Calculated properties

[PET-MAD-S 1.6 (machine-learned potential)] Pt2AgGa2 (P4/mbm), (100) surface, 11.1 Å film: surface energy per unit area = 1.44 J m-2